Calculated properties

gas-phase reaction Nb((CH3)3CN)(N(CH3)2)3 + NH3 → Nb((CH3)3CNH)(N(CH3)2)3(NH2) | transition-state theory with Eckart tunneling on ωB97M-V//ωB97X-D3(BJ) (remark: not checked against measurements; may be far slower at low pressure) | log₁₀[k∞(100 °C)/(cm³ molec⁻¹ s⁻¹)]: -23.8 | log₁₀[k∞(200 °C)/(cm³ molec⁻¹ s⁻¹)]: -21.7 | log₁₀[k∞(300 °C)/(cm³ molec⁻¹ s⁻¹)]: -20.2 | log₁₀[k∞(400 °C)/(cm³ molec⁻¹ s⁻¹)]: -19.2
elementary step AlHF2* + * → AlF2* + H* on Ir(111) | r²SCAN+rVV10//rev-vdW-DF2 (remark: the same calculation in rev-vdW-DF2 missed its lab check; no saddle was found on the path) | barrier along the proposed path, relative to the gas-phase reactant: -2.89 eV
the gas-phase protolysis MoOF4 + CH3OH → MoO(CH3O)F3 + HF | transition-state theory with Eckart tunneling on r²SCAN-D4//ωB97X-D3(BJ) (remark: the same calculation in ωB97M-V missed its lab check on rates) | log₁₀[k∞(100 °C)/(cm³ molec⁻¹ s⁻¹)]: -14.1 | log₁₀[k∞(200 °C)/(cm³ molec⁻¹ s⁻¹)]: -14.1 | log₁₀[k∞(300 °C)/(cm³ molec⁻¹ s⁻¹)]: -14.0 | log₁₀[k∞(400 °C)/(cm³ molec⁻¹ s⁻¹)]: -13.9
the reaction CH3C(C)C* → CH3CC* + C* on Rh(111) | harmonic transition-state theory on r²SCAN+rVV10//rev-vdW-DF2 (remark: the same calculation in rev-vdW-DF2 missed its lab check on barriers; the slab's lower magnetic state isn't used) | log10 of the forward rate constant in s⁻¹ at 200 °C: 2.7 | log10 of the forward rate constant in s⁻¹ at 300 °C: 4.7 | log10 of the forward rate constant in s⁻¹ at 400 °C: 6.0 | base-10 logarithm of the per-site reverse rate constant in s⁻¹ at 300 °C and unit coverages: 2.7
gaseous CaF, name: calcium monofluoride | ωB97M-V without VV10//ωB97X-D3(BJ) | dipole moment μ: 3.17 D
the reaction CCHCCHC* → CCHC* + CHC* on Ru(0001) | harmonic transition-state theory on RPBE//rev-vdW-DF2 | log10 of the forward rate constant in s⁻¹ at 200 °C: 1.3 | log10 of the forward rate constant in s⁻¹ at 300 °C: 3.5 | log10 of the forward rate constant in s⁻¹ at 400 °C: 5.0 | base-10 logarithm of the per-site reverse rate constant in s⁻¹ at 300 °C and unit coverages: 3.7
h-BN-like AlN with 4.17% B substitution on the cation sublattice, layers constrained to be planar, pinned to the wurtzite polymorph's (0001) surface mesh, biaxial in-plane strain of 0%, cation disorder from a single Al46B2N48 SQS | DFT-r2SCAN (remark: not checked against measurements) | relative energy with respect to the wurtzite film: 428.8 meV per formula unit
h-BN-like GaN with 16.7% Lu substitution on the cation sublattice, layers constrained to be planar, pinned to the wurtzite polymorph's (0001) surface mesh, biaxial in-plane strain of +1%, cation disorder from a single Ga40Lu8N48 SQS | DFT-r2SCAN (remark: not checked against measurements) | a-axis length: 3.305 Å | c-axis length: 4.989 Å
reaction of aqueous HF with GeH(SiH3)2-H (a cluster model of SiGe) that breaks the Ge-H bond, direct mechanism with no adduct intermediate, 3 additional explicit waters, etchant concentration 1 mol/L | PBE0-D3(BJ)/SMD//B3LYP-D4 (remark: this method missed its lab check; ωB97M-V's barriers for Ge and SiGe are far above those from measured etch rates) | ΔG‡ at 25 °C (maximum rise in G from the reactants or any prior minimum): 143.6 kJ mol⁻¹ | log10 of the Eyring rate constant per bond (s⁻¹) at 25 °C and 1 M etchant: -12.4
adlayer of atomic Ni on Ni-terminated δ-Ni2Si(100) (axes b < a < c), periodic surface cell of 1.05 square nanometres | RPBE//rev-vdW-DF2 (remark: not checked against measurements; the program warned about an electronic state) | average formation energy per adsorbed species at 3.8 per square nanometre, referred to solid nickel: -0.04 eV
reaction cyclo[CH2CH2CH2CHCH]* → cyclo[CH2CH2CHCHCH]* + H* on Si-terminated TiSi(210) (axes b < c < a) | r²SCAN+rVV10//rev-vdW-DF2 (remark: not checked against measurements) | reaction energy relative to isolated adsorbed species, without coadsorbate interactions: 0.47 eV
Sn_6 cluster adsorbed on Mo(110), most favorable adsorption geometry found, cluster unreacted with the surface | RPBE (remark: the same calculation in r2SCAN+rVV10 missed its lab check; a larger cell may hold a lower, longer shape) | Eb = [n E_adatom/slab − E_cluster/slab − (n − 1) E_slab]/n: 0.04 eV | E_(N−1) + E1 − EN (adsorbed clusters and isolated adatom): -0.05 eV | Eb/n relative to isolated gas-phase atoms (positive = bound): 3.91 eV | energy to split into supported clusters of 4 and 2 atoms: -0.26 eV | energy to split into supported clusters of 3 and 3 atoms: -0.25 eV
perovskite-type SrTiO3 in which niobium replaces 1 of the titanium atoms and nitrogen replaces 1 of the oxygen atoms in 4 formula units, lowest-energy configuration found, zero stress, space group P4, pseudocubic axes with a ≤ b ≤ c | DFT (LDA) (remark: not checked against measurements; functionals disagree on whether it's polar; the cell is polar, so this may be a frozen ferroelectric's response; omits the quantum motion that keeps real SrTiO3 non-polar; includes local shifts around the defects) | ionic contribution to the polarization based on formal charges: 15.4 μC/cm2
gaseous CFClI⁺, singlet, cation of: chlorofluoroiodomethyl radical | ωB97X-D3(BJ) | zero-point energy: 0.254 eV
amorphous SiO2 with 4.1 OH per nm², reaction O-H* + HfCl4 → O-HfCl3* + HCl at a full inhibitor layer of bis(dimethylamino)dimethylsilane (bound by SiMe2(NMe2)2 + H* → SiC4H12N* + C2H7N; 2.1 per nm²), 1.45 nm² cell, gas at 10 Pa | transition-state theory on rev-vdW-DF2//r²SCAN+rVV10 (remark: not checked against measurements; one patch of a glass that a learned potential made; the slab has a lower form; with estimated vibrations) | kB T² d ln k_des/dT for the gaseous product at 250 °C: 0.29 eV | log10[k_des(product) (s⁻¹)] at 250 °C: 12.8
reaction CH3CH* → CH3C* + H* on Si-terminated ZrSi2(021) (axes c < a < b) | harmonic transition-state theory on optB88-vdW//rev-vdW-DF2 (remark: the same calculation in rev-vdW-DF2 missed its lab check on barriers) | log10 of the forward rate constant in s⁻¹ at 200 °C: 5.7 | log10 of the forward rate constant in s⁻¹ at 300 °C: 7.0 | log10 of the forward rate constant in s⁻¹ at 400 °C: 7.9 | base-10 logarithm of the per-site reverse rate constant in s⁻¹ at 300 °C and unit coverages: 3.9